DFT results

Within PBEsol, Ga<sub>2</sub>SbBN<sub>4</sub> (P-6m2, #187) is found to have a density of states within about 0.2 eV of the Fermi energy of 0.236 states/eV per atom.
TiNbN<sub>2</sub> (P-6m2, #187) was studied in vdW-DF-C09, where its density of states within about 0.2 eV of the Fermi energy equals 0.616 states/eV per atom and its mean carrier speed at the Fermi energy equals 2.428 10⁵ m/s.
Hf2VPtSi4 (Pm) was studied in PBEsol, where its density of states within about 0.2 eV of the Fermi energy equals 0.482 states/eV per atom.
Within PBE, PtCoNi2B2 (Fmm2) (on the lattice of MnCoNi2B2) is found to have a density of states within about 0.2 eV of the Fermi energy of 0.580 states/eV per atom, a spin polarization near E<sub>F</sub> of 2.29 % and a highest spin moment of any atom of 0.680 μ_B.
Within PBE+D3(BJ), Cu3Ag3Sn2 (P4mm) is found to have a density of states within about 0.2 eV of the Fermi energy of 0.288 states/eV per atom.
Within PBE, ordered Si<sub>1.5</sub>Ge<sub>0.5</sub>C (P3m1, #156) is found to have a density of states within about 0.2 eV of the Fermi energy of 0.200 states/eV per atom.
antiperovskite Co<sub>3</sub>InN was studied in PBE, where its density of states within about 0.2 eV of the Fermi energy equals 0.597 states/eV per atom, its spin polarization near E<sub>F</sub> equals -38.20 % and its highest spin moment of any atom equals 0.948 μ_B.
tetragonal CrB (I41/amd) (-1.5% uniaxial strain along [100], other dimensions held) was studied in rev-vdW-DF2, where its density of states within about 0.2 eV of the Fermi energy equals 0.507 states/eV per atom.
A sheet of PtSe (in the PtTe lattice) was studied in LDA+SOC, where its density of states within about 0.2 eV of the Fermi energy equals 0.723 states/eV per atom.
Within WC, TlSbPBr (R3m, #160) (ε<sub>biax</sub> = +1.6% in the (0001) plane) is found to have a density of states within about 0.2 eV of the Fermi energy of 0.113 states/eV per atom.
Within LDA, VWS4 (P-6m2) is found to have a density of states within about 0.2 eV of the Fermi energy of 0.507 states/eV per atom and a highest spin moment of any atom of 0.000 μ_B.
ordered Si<sub>0.5</sub>Ge<sub>0.25</sub>Sn<sub>0.25</sub> (P-6m2, #187) was studied in PBEsol, where its density of states within about 0.2 eV of the Fermi energy equals 0.134 states/eV per atom.
TaSTe (P-6m2, #187) was studied in PBE+D3(BJ), where its density of states within about 0.2 eV of the Fermi energy equals 1.108 states/eV per atom.
Within r2SCAN+D3(BJ), 1T-platinum diselenide (remark: doubtful: it relaxed to a cell whose proportions differ from the given one's by over 8%) is found to have a density of states within about 0.2 eV of the Fermi energy of 0.108 states/eV per atom.
Within PBE, CoCu2 (I4/mmm) is found to have a density of states within about 0.2 eV of the Fermi energy of 0.793 states/eV per atom, a mean carrier speed at the Fermi energy of 3.600 10⁵ m/s, a spin polarization near E<sub>F</sub> of -60.36 % and a highest spin moment of any atom of 1.591 μ_B.
Within MS2, PtCu<sub>3</sub> (Pm-3m, #221) is found to have a density of states within about 0.2 eV of the Fermi energy of 0.493 states/eV per atom.
Within rev-vdW-DF2, TiSi<sub>3</sub>C<sub>4</sub> (Pmm2, #25) is found to have a density of states within about 0.2 eV of the Fermi energy of 0.173 states/eV per atom.
Within revPBE, HfZr3Si4 (Pm) (+3.6% shear strain between [100] and [010]) is found to have a density of states within about 0.2 eV of the Fermi energy of 0.256 states/eV per atom.
CaGa<sub>2</sub> (P6/mmm, #191) was studied in PBE+D3, where its density of states within about 0.2 eV of the Fermi energy equals 0.449 states/eV per atom and its mean carrier speed at the Fermi energy equals 6.916 10⁵ m/s.
Within PBE, MnCdZn<sub>2</sub>O<sub>4</sub> (P3m1, #156) is found to have a density of states within about 0.2 eV of the Fermi energy of 0.102 states/eV per atom, a spin polarization near E<sub>F</sub> of 67.07 % and a highest spin moment of any atom of 4.293 μ_B.
Within PBE, AuPd3Sn4 (C2/m) is found to have a density of states within about 0.2 eV of the Fermi energy of 0.458 states/eV per atom.
Within PW91, CuInSn (I4mm) (at 3 GPa) (remark: doubtful) is found to have a density of states within about 0.2 eV of the Fermi energy of 0.477 states/eV per atom and a mean carrier speed at the Fermi energy of 9.524 10⁵ m/s.
Within vdW-DF, MoTl<sub>6</sub> (Fm-3m, #225) is found to have a density of states within about 0.2 eV of the Fermi energy of 0.989 states/eV per atom.
Within PBEsol, V3Mn3Sn2 (Amm2) (+1.6% biaxial strain in the (001) plane) is found to have a density of states within about 0.2 eV of the Fermi energy of 0.868 states/eV per atom, a spin polarization near E<sub>F</sub> of 21.76 %, a highest spin moment of any atom of 1.513 μ_B, an E<sub>strained</sub> − E<sub>unstrained</sub> of 4.556 meV per atom and an average in-plane stress (σ<sub>xx</sub> + σ<sub>yy</sub>)/2 (tensile > 0) of 3.444 GPa.